When Cs2KAgCl6 [Fm-3m] is calculated with r2SCAN, the volume per atom is 32.3 Å3/atom.